Calculations on rhombohedral K3SbTe4 (R3c, No. 161) with PBEsol+D3(BJ) yield a hole effective mass mh* harmonically averaged over directions of 0.915 m₀.